Simulation summary

r2SCAN+rVV10 run on Pnma NiGe(101) on Ibam Ba2ZnBi2(110) (remark: this method failed a lab check: work of separation) finished: separation work = 1.29 J/m^2
r2SCAN+rVV10 run on P4/nmm SnO(001) on R-3m NiBr2(0001) finished: separation work = 0.212 J/m^2, shortest film–substrate distance = 3.85 angstrom, interfacial dipole shift = -0.874 eV
r2SCAN+rVV10 with HSE06 band edges run on R-3m Bi2Te3(0001) on R-3m MgAl2Se4(0001) finished: ΔE_v (Bi2Te3 relative to MgAl2Se4) = 0.00499 eV, ΔE_c (Bi2Te3 relative to MgAl2Se4) = -1.69 eV
r2SCAN+rVV10 run on stannite-type Cu2CdGeTe4 finished: net magnetic moment μ = 0.00 μB/atom
DFT (r2SCAN) run on tetragonal BaTe2 (space group I4/mcm) finished: crystallographic density D_x = 5.49 g/cm³, E_hull (compound itself excluded from the hull) = -12 meV/atom, atomization energy per atom = 3.62 eV per atom
r2SCAN+rVV10 run on α-Ta(100)/tetragonal LaOCl(001) interface, fit 2 (remark: this method failed a lab check: work of separation) finished: separation work = 0.693 J/m^2
r2SCAN+rVV10 run on tetragonal Ti2N(111)/cubic GaP(110) interface finished: shortest film–substrate distance = 2.40 angstrom, interfacial dipole shift = -0.113 eV
r2SCAN+rVV10 run on Cu(001) on LiYF4(112) (scheelite structure) finished: interfacial distance = 2.05 angstrom